Crystal	System	Functional	Remark	Result
amorphous indium zinc oxide with an atomic In:Zn ratio of 1:5	O atom (bonded to 4 Zn; 2.64 Å from the defect) at interstitial H (charge -1; as H on metal; nearest metals Zn at 1.7 Å, Zn at 1.7 Å, Zn at 2.1 Å, Zn at 2.6 Å and In at 3.1 Å)	LAK on r2SCAN geometries	such values missed their lab check; a learned potential made the glass; usually not the lowest form at this charge	electric quadrupole coupling constant C_Q of the O-17 nucleus -1.26 MHz
amorphous In-Ga-Zn-O (In:Ga:Zn = 1:3:6)	O atom (neighbours Ga at 1.81 Å (which has 4 O), Zn at 1.89 Å (4 O), Zn at 1.93 Å (3 O); 3.2 Å from the defect) at an O vacancy holding one H (charge -1; as H on metal; the missing O was bonded to 1 Ga and 3 Zn; nearest metals Zn at 1.7 Å, Ga at 1.8 Å, Zn at 2.1 Å, Zn at 2.1 Å and Ga at 3.4 Å)	LAK on r2SCAN geometries	such values missed their lab check; a learned potential made the glass; it may ionize in a larger cell; metals trap two of the electrons, and in HSE06 such forms are almost never as stable as charge +1	electric quadrupole coupling constant C_Q of the O-17 nucleus 4.77 MHz; quadrupolar asymmetry parameter ηQ 0.78